{"formula": "LaIrPtGe2", "sg": "P4/nmm", "xc": "DFT-r2SCAN", "electrons per atom (filled shells, Pt 5d)": 8.9, "band centre from the Fermi level (filled shells, Pt 5d) [eV]": -4.13, "electrons per atom (filled shells, Ge 4s)": 1.4, "band centre from the Fermi level (filled shells, Ge 4s) [eV]": -9.34, "electrons per atom (filled shells, Ge 4p)": 2.7, "band centre from the Fermi level (filled shells, Ge 4p) [eV]": -3.99}
{"formula": "Ag2BiO3", "sg": "Pnn2", "xc": "DFT-r2SCAN", "elastic constant (C11) [GPa]": 138, "elastic constant (C12) [GPa]": 106, "elastic constant (C13) [GPa]": 86.1, "elastic constant (C22) [GPa]": 179, "elastic constant (C23) [GPa]": 98.5, "elastic constant (C33) [GPa]": 116}
{"formula": "Cs3Na2VF9", "sg": "C2/m", "xc": "r2SCAN+U", "distance to the next valence band of its spin [eV]": 0.37, "distance to the valence top of the other spin [eV]": 0.42}
{"formula": "Y2Cu3GaAl4", "sg": "P-4m2, No. 115", "xc": "DFT-r2SCAN", "volume [Å³ per atom]": 17.4}
{"formula": "CsAsPo2", "sg": "R-3m, No. 166", "xc": "r2SCAN+rVV10", "states at Fermi level with spin-orbit coupling [per eV per atom]": 0.008}
{"formula": "C5H7NO5S", "sg": "P2_1/c, No. 14", "xc": "r2SCAN+rVV10", "mean Bader charge (C) [e]": 0.34, "mean Bader charge (H) [e]": 0.35, "mean Bader charge (O) [e]": -1.36, "mean Bader charge (N) [e]": -1.37, "mean Bader charge (S) [e]": 4.04}
{"formula": "RbK2BiSe3", "sg": "P2_13, No. 198", "xc": "r2SCAN with spin–orbit coupling", "valence spin splitting [meV]": 13, "conduction spin splitting [meV]": 0.00, "conduction spin splitting coefficient α [eV Å]": 0.06}
{"formula": "Ag2In2Ga", "sg": "C2/m, No. 12", "xc": "DFT-r2SCAN", "interband ε2 (0.5 eV)": 79, "interband ε2 (0.75 eV)": 71, "interband ε2 (1 eV)": 56, "interband ε2 (1.25 eV)": 48, "interband ε2 (1.5 eV)": 34, "interband ε2 (2 eV)": 20}